Calculated properties

[r2SCAN with HSE06 band edges] alpha-quartz SiO2 (P3221), interstitial H: transition level above valence band (+1/-1) = 5.04 eV, transition level below conduction band (+1/-1) = 2.74 eV
[HSE] Ti3O3N2 (Cm, monoclinic), Gd_Ti, position 2a, x/a = 0.07, y/b = 0, z/c = 0.7 (remark: 4f levels left out): transition level above valence band (+3/-1) = 1.44 eV, transition level below conduction band (+3/-1) = 1.53 eV
[r2SCAN with HSE06 band edges] Ag2Ta4O11 (R-3c, rhombohedral), Ni_Ta, Wyckoff site 6b, x = 0, y = 0, z = 0: transition level above valence band (-2/-3) = 1.53 eV, transition level below conduction band (-2/-3) = 2.60 eV
[r²SCAN] o-HfO2 (Pca21, orthorhombic), O_i (remark: the host may rearrange around O_i(+2)): transition level above valence band (+2/0) = 0.09 eV
[HSE] tetragonal perovskite SrZrO3, Al_Zr (remark: The perfect crystal gains by a distortion that a defect or a carrier set off in another calculation, so it is probably unstable at 0 K, and these numbers are for the undistorted form): transition level above valence band (+2/+1) = 0.81 eV, transition level below conduction band (+2/+1) = 4.41 eV, transition level above valence band (+1/-1) = 1.22 eV, transition level below conduction band (+1/-1) = 4.01 eV
[r2SCAN+rVV10 with HSE06 band edges] chalcopyrite AgAlTe2, V_Ag: transition level above valence band (0/-1) = 0.07 eV, transition level below conduction band (0/-1) = 2.05 eV
[r2SCAN+rVV10 with HSE06 band edges] Sr2GaSiP (P21/m, monoclinic), V_Si (remark: further charges may be stable): transition level above valence band (+2/+1) = 0.39 eV, transition level below conduction band (+2/+1) = 0.05 eV, transition level above valence band (+1/0) = 0.43 eV, transition level below conduction band (+1/0) = 0.01 eV
[HSE] Cu2MgSiTe3S (Cm), Co on Mg's site: transition level above valence band (0/-1) = 1.09 eV, transition level below conduction band (0/-1) = 0.63 eV
[HSE] PtAs2 (Pa-3), Se on As's site (remark: further charges may be stable): transition level above valence band (+1/0) = 0.61 eV, transition level below conduction band (+1/0) = 0.00 eV
[r2SCAN+rVV10 with HSE06 band edges] zinc-blende InAs (F-43m), Ta on In's site (remark: further charges may be stable): transition level above valence band (+2/+1) = 0.36 eV, transition level below conduction band (+2/+1) = 0.07 eV
[DD-RSH-CAM] HgBeSe2 (I-42d, tetragonal), V_Se: transition level above valence band (+2/0) = 1.10 eV, transition level below conduction band (+2/0) = 1.07 eV
[r2SCAN with HSE06 band edges] Nd(SO4)(OH) (P21/c, monoclinic), O_i (remark: 4f levels left out): transition level above valence band (-1/-2) = 3.51 eV, transition level below conduction band (-1/-2) = 3.87 eV
[HSE] ordered Hf0.5Zr0.5O2 (Pc, monoclinic), Sc_Hf-F_O complex, chemically ordered alloy: transition level above valence band (+1/0) = 0.48 eV, transition level below conduction band (+1/0) = 5.10 eV, transition level above valence band (0/-1) = 5.45 eV, transition level below conduction band (0/-1) = 0.13 eV, transition level above valence band (-1/-2) = 5.50 eV, transition level below conduction band (-1/-2) = 0.08 eV
[HSE] fergusonite LaNbO4 (C2/c), Mg on La's site: transition level above valence band (+3/+2) = 0.44 eV, transition level below conduction band (+3/+2) = 4.92 eV
[r2SCAN with HSE06 band edges] Ba2PtZrO6 (Fm-3m, cubic), V_O (remark: further charges may be stable): transition level above valence band (+2/+1) = 0.45 eV, transition level below conduction band (+2/+1) = 2.86 eV, transition level above valence band (+1/0) = 1.14 eV, transition level below conduction band (+1/0) = 2.17 eV
[r2SCAN+rVV10 with HSE06 band edges] Bi2TeS2 (R3m), N on S's site, site 3a at 0 0 0.83: transition level above valence band (+3/-1) = 0.28 eV, transition level below conduction band (+3/-1) = 0.87 eV